compound  space group  method  formation energy [eV/atom]
RbSb₂O₃Br  Fmm2, no. 42  r²SCAN+rVV10  -1.57
NbNBr  Pmmn, no. 59  r²SCAN+D3  -1.15
MgCoO(AsO₄)  C2/c, no. 15  r²SCAN+U  -1.79
K₂CrSe₂  Cmc2₁, no. 36  GGA-PBE  -0.81
AlCr₂VO₆  R3, no. 146  r²SCAN+rVV10  -2.74
Ni₂PdCl₆  P3̄m1, no. 164  r2SCAN meta-GGA  -0.90
DyNi₄P₂  P4₂/mnm, no. 136  GGA-PBE  -0.84
NaCaFeF₆  P3̄1c, no. 163  r²SCAN+U  -3.27
Sr₂MgH₆  Fm3̄m, no. 225  r²SCANh  -0.50
La2Mn3O6  P-1  r²SCAN+U  -2.62
MnFeCo₄Ge₂  P4/mmm, no. 123  r2SCAN meta-GGA  -0.26
Ta₃Ni₆C₂  I4/mmm, no. 139  r2SCAN meta-GGA  -0.26